First-principles data

With PBE0, we obtain for sulfur replacing oxygen (S_O) in CaSc2O4 (calcium scandate) (No. 141) (1/16 substitution) a theoretical widest gap near the Fermi level of 5.299 eV and a theoretical gap between filled and empty levels of 5.299 eV.
With PBE0, we obtain for platinum replacing titanium (Pt_Ti) in ramsdellite titania (1/8 substitution) a theoretical widest gap near the Fermi level of 4.302 eV and a theoretical gap between filled and empty levels of 4.302 eV. Measurements on undoped TiO2 (phase not stated) find a band gap of 3.05 eV (at T above 800 K).
Calculations on BeZnTe2 (No. 26) with DD-RSH-CAM yield a theoretical widest gap near the Fermi level of 2.671 eV and a theoretical gap between filled and empty levels of 2.671 eV.
Calculations on K3ScV2O8 (P-3m1) with r²SCANh yield a theoretical widest gap near the Fermi level of 4.469 eV and a theoretical gap between filled and empty levels of 4.469 eV.